Computed values

formula & space group & case & functional & conductivity mass with 10²¹ electrons per cm³ at 600 K [mₑ] & complexity factor with 10²¹ electrons per cm³ at 600 K & peak power factor with electrons at 600 K for 10 fs along the best axis [μW/(cm K²)] & conductivity mass with 10²¹ holes per cm³ at 600 K [mₑ] & complexity factor with 10²¹ holes per cm³ at 600 K & peak power factor with holes at 600 K for 10 fs along the best axis [μW/(cm K²)] \\
\hline
HfSeS & P3m1 & temperature: 600, doping: 21 & DFT-r2SCAN & 0.67 & 7.6 & 113.0 & 0.80 & 2.2 & 24.6 \\
thallium hexachloroplatinate & No. 225 & temperature: 600, doping: 21 & DFT-r2SCAN & 1.02 & 1.6 & 23.5 & 2.70 & 2.3 & 40.6 \\
Tl₃NbSe₄ & No. 217 & temperature: 600, doping: 21 & DFT-r2SCAN & 1.79 & 2.4 & 38.2 & 1.01 & 3.7 & 49.7 \\